First-principles data

Q: What does r2SCAN meta-GGA give for Co₇Fe (No. 123)?
A: The iron 3d occupation number per atom is 6.7, the normalized first moment of the occupied Fe 3d projected density of states about EF is -3.05 eV, the cobalt 3d occupation number per atom is 7.8 and the normalized first moment of the occupied Co 3d projected density of states about EF is -2.88 eV.

Q: What does r2SCAN meta-GGA give for SnMnS₂ (No. 166)?
A: The manganese 3d occupation number per atom is 5.2, the normalized first moment of the occupied Mn 3d projected density of states about EF is -3.77 eV, the tin 5s occupation number per atom is 1.7, the normalized first moment of the occupied Sn 5s projected density of states about EF is -6.49 eV, the tin 5p occupation number per atom is 2.1 and the sulfur 3p occupation number per atom is 4.7.

Q: What does r2SCAN meta-GGA give for CoSi₄ (No. 139)?
A: The cobalt 3d occupation number per atom is 8.1, the normalized first moment of the occupied Co 3d projected density of states about EF is -3.16 eV, the silicon 3p occupation number per atom is 2.8 and the normalized first moment of the occupied Si 3p projected density of states about EF is -4.90 eV.

Q: What does r2SCAN+rVV10 give for ordered Sr₀.₅Ca₀.₅SbAs (No. 6)?
A: The arsenic 4p occupation number per atom is 3.9 and the normalized first moment of the occupied As 4p projected density of states about EF is -3.04 eV.

Q: What does r2SCAN meta-GGA give for SnIrY₂ (No. 123)?
A: The yttrium 4d occupation number per atom is 2.1, the normalized first moment of the occupied Y 4d projected density of states about EF is -2.74 eV, the iridium 5d occupation number per atom is 8.0, the normalized first moment of the occupied Ir 5d projected density of states about EF is -2.74 eV, the tin 5s occupation number per atom is 1.4 and the normalized first moment of the occupied Sn 5s projected density of states about EF is -7.54 eV.

Q: What does r2SCAN meta-GGA give for GaPd₃Ba₂ (No. 63)?
A: The gallium 4p occupation number per atom is 2.2 and the normalized first moment of the occupied Ga 4p projected density of states about EF is -2.71 eV.

Q: What does r2SCAN meta-GGA give for InZn₄Ag₃Ca₂ (No. 115)?
A: The silver 4d occupation number per atom is 9.9, the normalized first moment of the occupied Ag 4d projected density of states about EF is -5.25 eV, the zinc 3d occupation number per atom is 10, the normalized first moment of the occupied Zn 3d projected density of states about EF is -7.53 eV, the indium 5s occupation number per atom is 1.6 and the normalized first moment of the occupied In 5s projected density of states about EF is -5.61 eV.

Task: estimate the r2SCAN+rVV10 result for C₁₂H₁₇BrO₂ (No. 2).
Answer: bromine 4p occupation number per atom 5.1 and centre of gravity of the occupied Br 4p states with respect to the top of the valence band -2.07 eV

Task: estimate the r2SCAN meta-GGA result for Ni₂MgP (No. 62).
Answer: nickel 3d occupation number per atom 8.9, normalized first moment of the occupied Ni 3d projected density of states about EF -2.25 eV, phosphorus 3p occupation number per atom 4.1 and normalized first moment of the occupied P 3p projected density of states about EF -5.43 eV

Q: What does r2SCAN meta-GGA give for InZn₃Au₅ (No. 193)?
A: The indium 5p occupation number per atom is 2.8 and the normalized first moment of the occupied In 5p projected density of states about EF is -4.52 eV.

Q: What does r2SCAN meta-GGA give for Sr2Pt4Al5 (Fmmm)?
A: The platinum 5d occupation number per atom is 9.2, the normalized first moment of the occupied Pt 5d projected density of states about EF is -3.99 eV, the aluminum 3p occupation number per atom is 2.2 and the normalized first moment of the occupied Al 3p projected density of states about EF is -3.63 eV.

Task: estimate the r2SCAN meta-GGA result for Sn₂Au₂PdMg₅ (No. 127).
Answer: tin 5p occupation number per atom 3.3 and normalized first moment of the occupied Sn 5p projected density of states about EF -2.87 eV

Task: estimate the r2SCAN meta-GGA result for GaRh₅Mg₄ (No. 123).
Answer: rhodium 4d occupation number per atom 8.7, normalized first moment of the occupied Rh 4d projected density of states about EF -1.91 eV, gallium 4s occupation number per atom 1.1, normalized first moment of the occupied Ga 4s projected density of states about EF -7.17 eV, gallium 4p occupation number per atom 2.2 and normalized first moment of the occupied Ga 4p projected density of states about EF -3.74 eV

Q: What does r2SCAN meta-GGA give for Al₃Hf₂Ge₃ (No. 115)?
A: The germanium 4p occupation number per atom is 2.7 and the normalized first moment of the occupied Ge 4p projected density of states about EF is -4.12 eV.

Task: estimate the r2SCAN+rVV10 result for K3ScP2 (Ibam).
Answer: potassium 3p occupation number per atom 6.0, centre of gravity of the occupied K 3p states with respect to the top of the valence band -14.60 eV, scandium 3d occupation number per atom 1.7, phosphorus 3p occupation number per atom 4.5 and centre of gravity of the occupied P 3p states with respect to the top of the valence band -1.10 eV

Task: estimate the r2SCAN meta-GGA result for PbPt(PO4)2 (C2/m).
Answer: phosphorus 3p occupation number per atom 1.1, centre of gravity of the occupied P 3p states with respect to the top of the valence band -5.87 eV, oxygen 2p occupation number per atom 5.0 and centre of gravity of the occupied O 2p states with respect to the top of the valence band -3.81 eV

Task: estimate the r2SCAN+rVV10 result for VAgTl₂Se₄ (No. 70).
Answer: thallium 6s occupation number per atom 1.9, centre of gravity of the occupied Tl 6s states with respect to the top of the valence band -4.41 eV, thallium 6p occupation number per atom 1.0, silver 4d occupation number per atom 9.7, centre of gravity of the occupied Ag 4d states with respect to the top of the valence band -3.88 eV and vanadium 3d occupation number per atom 3.8

Q: What does r2SCAN+U give for AmCe₆O₁₂ (No. 148)?
A: The cerium 5d occupation number per atom is 1.3, the normalized first moment of the occupied Ce 5d projected density of states about EF is -4.44 eV, the cerium 4f occupation number per atom is 0.9, the normalized first moment of the occupied Ce 4f projected density of states about EF is -1.39 eV, the americium 6d occupation number per atom is 1.2 and the normalized first moment of the occupied Am 6d projected density of states about EF is -4.45 eV.

Q: What does r2SCAN meta-GGA give for Sn₃InAu₄Sr₂ (No. 115)?
A: The gold 5d occupation number per atom is 9.7, the normalized first moment of the occupied Au 5d projected density of states about EF is -4.97 eV, the indium 5s occupation number per atom is 1.4, the normalized first moment of the occupied In 5s projected density of states about EF is -5.54 eV, the indium 5p occupation number per atom is 2.4 and the normalized first moment of the occupied In 5p projected density of states about EF is -3.11 eV.

Q: What does r2SCAN+rVV10 give for Cs2K3NpS6 (C2/m)?
A: The cesium 5p occupation number per atom is 6.0, the centre of gravity of the occupied Cs 5p states with respect to the top of the valence band is -7.66 eV, the potassium 3p occupation number per atom is 6.0, the centre of gravity of the occupied K 3p states with respect to the top of the valence band is -13.27 eV, the neptunium 6d occupation number per atom is 3.0 and the neptunium 5f occupation number per atom is 3.9.

Task: estimate the r2SCAN meta-GGA result for NpTh₂N₅ (No. 15).
Answer: thorium 6d occupation number per atom 1.7, centre of gravity of the occupied Th 6d states with respect to the top of the valence band -2.87 eV, thorium 5f occupation number per atom 0.6, centre of gravity of the occupied Th 5f states with respect to the top of the valence band -1.65 eV, neptunium 6d occupation number per atom 1.9 and centre of gravity of the occupied Np 6d states with respect to the top of the valence band -3.27 eV

Q: What does r2SCAN+rVV10 give for Li₂NaSbBr₆ (No. 146)?
A: The antimony 5s occupation number per atom is 2.0, the centre of gravity of the occupied Sb 5s states with respect to the top of the valence band is -7.44 eV, the antimony 5p occupation number per atom is 2.1, the bromine 4p occupation number per atom is 5.5 and the centre of gravity of the occupied Br 4p states with respect to the top of the valence band is -1.87 eV.

Task: estimate the r2SCAN meta-GGA result for Ga₂Sr₂S₅ (No. 61).
Answer: gallium 4s occupation number per atom 1.0, centre of gravity of the occupied Ga 4s states with respect to the top of the valence band -7.41 eV, gallium 4p occupation number per atom 1.7, sulfur 3p occupation number per atom 5.0 and centre of gravity of the occupied S 3p states with respect to the top of the valence band -1.86 eV

Q: What does r2SCAN meta-GGA give for Am₂CuKS₄ (No. 63)?
A: The potassium 3p occupation number per atom is 6.0, the normalized first moment of the occupied K 3p projected density of states about EF is -13.88 eV, the copper 3d occupation number per atom is 9.6, the normalized first moment of the occupied Cu 3d projected density of states about EF is -2.38 eV, the americium 6d occupation number per atom is 2.0 and the americium 5f occupation number per atom is 6.5.